Calculated properties

compound	space group	method	result	lab value
As (arsenic)	No. 51	r²SCAN	magnetic moment per atom 0.00 Bohr magnetons per atom	-
ReAu₂Cl₆	No. 11	r2SCAN+rVV10	magnetic moment per atom 0.31 Bohr magnetons per atom	-
WYO₄Cl	No. 12	HSE06	computed smallest direct gap 4.91 eV	-
CoLaO₂	No. 166	r2SCANh	largest atom-resolved magnetic moment 1.81 Bohr magnetons; saturation magnetisation μ_0M_s 0.00 T; min(E_non-FM) − EFM -10 meV per magnetic atom	-
SrEuSiO4	P-3m1	r2SCAN+rVV10	average volume per atom 14.5 Å^3/atom	-
Fe₄MgKAs₄	No. 123	r²SCAN	magnetic moment per atom 0.00 Bohr magnetons per atom	-
TiNaKO₃	No. 15	r²SCAN	average volume per atom 14.2 Å^3/atom	-
CoCl2·2H2O	I-4m2	r²SCAN	computed smallest direct gap 1.67 eV	-
Cu₆LaCa₂	No. 191	r²SCAN	formation energy -0.11 eV atom⁻¹	-
Be₂Ru	No. 194	r²SCAN	largest atom-resolved magnetic moment 0.32 Bohr magnetons; saturation magnetisation μ_0M_s 0.13 T; magnitude of the spin polarisation P at the Fermi energy 18 %; min(E_non-FM) − EFM 1 meV per magnetic atom	-
Fe4Ni	R-3m	r²SCAN	crystal density 8.04 g/cc; ΔE vs. competing phases 22 meV/atom; cohesive energy Ec 4.70 eV atom⁻¹; DOS(EF) 0.60 per eV per atom	-
Na2PdSb2	Cmcm	r2SCAN+rVV10	formation energy -0.45 eV atom⁻¹	-
U₅C₂S₂	No. 166	r²SCAN	formation energy -0.80 eV atom⁻¹	-
LiBeF₃ (lithium trifluoroberyllate)	No. 88	a learned potential, on a structure that the potential relaxed and DFT didn't	mean atomic volume of the structure optimised with a machine-learned potential and not with DFT 8.54 Å^3/atom; formation energy from a machine-learning potential on its own relaxed structure without DFT relaxation -3.366 eV atom⁻¹; MLIP energy above competing phases (MLIP-relaxed structure, no DFT relaxation) 78 meV/atom	LiBeF3 (phase not stated): formation enthalpy -394.8 kcal/mol (298 K)
NaLiSnS2	P4/nmm	HSEsol	computed E_gap 1.04 eV	-
InPd₄Sb₁₂	No. 204	r²SCAN	K0 77 GPa	-